Calculated properties

Compound	Symmetry	System	Theory	Remark	Result
rutile titania	-	Os substitutional on Ti, net magnetization 0 μB (q = +4), 1 μB (q = +3)	HISS	an unsure charge correction; depends on the cell's size; such values missed their lab check	classical (Franck-Condon) emission energy for radiative electron capture at charge +4 2.46 eV
sapphire (aluminum oxide)	-	Pt in an interstitial position, net magnetization 0 μB (q = +2), 1 μB (q = +1)	DD-r2SCAN	such values missed their lab check	classical (Franck-Condon) emission energy for radiative electron capture at charge +2 3.28 eV; Franck-Condon photoionization energy for electron release from charge +1 7.41 eV; vertical transition energy for radiative hole capture, initial charge state +1 2.74 eV; vertical excitation energy from the VBM to the defect level, initial charge state +2 6.87 eV
monoclinic hafnia	-	W substitutional on Hf paired with a vacant Hf site, spin state with total moment 1 μB for defect charge +1 and 0 μB for defect charge 0, metastable form of the defect at charge 0	DD-r2SCAN	one charge is never the lowest (negative U); the host also self-traps holes; such values missed their lab check	vertical transition energy for radiative hole capture, initial charge state 0 0.60 eV; vertical excitation energy from the VBM to the defect level, initial charge state +1 3.91 eV
zinc-blende SiGe	-	Ag substitutional on Si, ordered alloy, total magnetic moment 1 μB for q = 0 and 2 μB for q = -1	r2SCAN	the spin is unsure; such energies were too low in their lab check	classical (Franck-Condon) emission energy for radiative electron capture at charge 0 0.37 eV; Franck-Condon photoionization energy for electron release from charge -1 0.47 eV; vertical transition energy for radiative hole capture, initial charge state -1 0.30 eV; vertical excitation energy from the VBM to the defect level, initial charge state 0 0.40 eV
beta-Ga2O3	C2/m	P on O's site, on the O site with 3 Ga neighbours at a mean 1.91 Å, net spin 1 μB at charge 0 and 0 μB at charge -1	DD-r2SCAN	one charge is never the lowest (negative U); the host also self-traps holes; such values missed their lab check	vertical transition energy for radiative hole capture, initial charge state -1 2.39 eV; vertical excitation energy from the VBM to the defect level, initial charge state 0 4.78 eV
4H-silicon carbide	-	Sc substitutional on Si paired with the C self-interstitial, at the k site of Si, total magnetic moment 0 μ_B for q = +1 and 1 μ_B for q = 0	DD-r2SCAN	such values missed their lab check	classical (Franck-Condon) emission energy for radiative electron capture at charge +1 1.12 eV; Franck-Condon photoionization energy for electron release from charge 0 2.57 eV; vertical transition energy for radiative hole capture, initial charge state 0 0.93 eV; vertical excitation energy from the VBM to the defect level, initial charge state +1 2.39 eV
gallium(III) nitride	-	F substitutional on N paired with a Mn substitutional on Ga, net magnetization 4 μB (q = +2), 5 μB (q = +1)	r2SCAN	such energies were too low in their lab check	classical (Franck-Condon) emission energy for radiative electron capture at charge +2 1.12 eV; vertical excitation energy from the VBM to the defect level, initial charge state +2 1.24 eV
diamond cubic Si	Fd-3m	In on Si's site next to interstitial C, net spin 1 μB at charge 0 and 0 μB at charge -1	HSE06	such energies were too low in their lab check	classical (Franck-Condon) emission energy for radiative electron capture at charge 0 0.38 eV; Franck-Condon photoionization energy for electron release from charge -1 0.58 eV; vertical transition energy for radiative hole capture, initial charge state -1 0.56 eV; vertical excitation energy from the VBM to the defect level, initial charge state 0 0.76 eV
zinc-blende CdTe	F-43m	Mo on Cd's site, net spin 2 μB at charge +2 and 3 μB at charge +1	HISS	such values missed their lab check	classical (Franck-Condon) emission energy for radiative electron capture at charge +2 1.12 eV; vertical excitation energy from the VBM to the defect level, initial charge state +2 0.73 eV
tetragonal STO	I4/mcm	Co substitutional on Ti, spin state with total moment 1 μB for defect charge 0 and 2 μB for defect charge -1, metastable form of the defect at charge -1	HSE06	the spin is unsure; a lower electronic state was found; depends on the cell's size; may include a distortion of the host itself; such energies were too low in their lab check	classical (Franck-Condon) emission energy for radiative electron capture at charge 0 1.07 eV; Franck-Condon photoionization energy for electron release from charge -1 3.30 eV; vertical transition energy for radiative hole capture, initial charge state -1 0.06 eV; vertical excitation energy from the VBM to the defect level, initial charge state 0 2.29 eV
low quartz (silicon dioxide)	-	Sn substitutional on Si paired with a vacant Si site, spin state with total moment 1 μB for defect charge -1 and 0 μB for defect charge -2, metastable form of the defect at charge -2	HSE06	the same atoms are lower as another defect; it has rearranged away from the named sites; such energies were too low in their lab check	classical (Franck-Condon) emission energy for radiative electron capture at charge -1 2.12 eV; Franck-Condon photoionization energy for electron release from charge -2 5.63 eV; vertical transition energy for radiative hole capture, initial charge state -2 2.19 eV; vertical excitation energy from the VBM to the defect level, initial charge state -1 5.70 eV
zinc-blende boron nitride	-	Mn substitutional on B, spin state with total moment 3 μB for defect charge +1 and 4 μB for defect charge 0, metastable form of the defect at charge +1	r2SCAN	a lower electronic state was found; such energies were too low in their lab check	classical (Franck-Condon) emission energy for radiative electron capture at charge +1 3.00 eV; Franck-Condon photoionization energy for electron release from charge 0 4.09 eV; vertical transition energy for radiative hole capture, initial charge state 0 0.91 eV; vertical excitation energy from the VBM to the defect level, initial charge state +1 1.99 eV
aluminum nitride	-	Ca substitutional on Al paired with a vacant N site, net magnetization 0 μB (q = +2), 1 μB (q = +1)	HSE06	such energies were too low in their lab check	classical (Franck-Condon) emission energy for radiative electron capture at charge +2 2.89 eV; Franck-Condon photoionization energy for electron release from charge +1 5.22 eV; vertical transition energy for radiative hole capture, initial charge state +1 0.37 eV; vertical excitation energy from the VBM to the defect level, initial charge state +2 2.70 eV
HZO	Pc	Sc substitutional on Hf paired with H in an interstitial position, net magnetization 1 μB (q = -1), 0 μB (q = -2)	DD-r2SCAN	one charge is never the lowest (negative U); a lower electronic state was found; the host also self-traps holes; such values missed their lab check	vertical transition energy for radiative hole capture, initial charge state -2 1.11 eV
cubic yttria	Ia3̄	Zn substitutional on Y, Y site in a shell of 6 O, mean radius 2.28 Å, charge states -2 and -3 with net moments of 1 μB and 0 μB respectively	HSE06	it has rearranged away from the named sites; one charge is never the lowest (negative U); the host also self-traps holes; such energies were too low in their lab check	vertical transition energy for radiative hole capture, initial charge state -3 3.68 eV